First-principles data

compound; space group; case; theory; remark; WF [eV]; experimental value
PtSi (201); Pnma; outer planes as cut: Si/Si/Pt/PtSi at depths of 0.0/0.3/0.6/0.9 Å, axes: 5.7 × 3.6 × 6.0 Å; RPBE//rev-vdW-DF2; not checked against measurements; 4.73; PtSi (Pnma): work function = 5.4 eV (approximate mid-value of reported values)
C/Ir(111) at 0.25 ML coverage; -; -; RPBE; the added element's arrangement is assumed; 5.51; -